formula; space group; case; theory; calculated smallest direct gap [eV]; experimental value
TlNa2PO4; Imm2; -; HSE06; 4.657; -
Hf3GeO8; Pmmm; -; rev-vdW-DF2; 1.485; -
MgSrO2; P4/nmm; -; PBEsol; 3.344; -
Rb2YSbTe4; P2/m; -; DSH; 2.011; -
RbSc2Cl7; Cmmm; -3% biaxial strain in the (001) plane; GW (G₀W₀@HSE06); 5.385; -
CuSiPS; R3m; -; HSE06; 1.775; -
Al2In2NP3; C2; -; HSE06; 1.334; -
PbTiO3; P21/m; +3% biaxial strain in the (100) plane; DD-PBE0+SOC; 4.305; -
Al2Se5; I4/m; -; DD-r²SCANH; 2.648; -
CrGe2; P6_222; on the lattice of CrSi2; LDA; 0.362; -
Sc2Mg2S2Se3; P-3m1; on the lattice of Mg2Ga2S2Se3; DD-RSH-CAM; 2.850; -
GaFrTe2; P6_3/mmc; -; HSE12s; 0.676; -
calcium orthogermanate; Fddd; on the lattice of Sr2GeO4; HISS; 5.828; -
Zn2SnGeN4; I-4; -; WC; 0.750; -
Sn4HfS3Se7; P3m1; -; HSE06+D3(BJ); 1.514; -
mercury selenide; P3_221; -1.5% uniaxial strain along [1-100]; HSE06; 2.083; unstrained HgSe (F-43m): band gap = 0.0 eV (zero-gap material)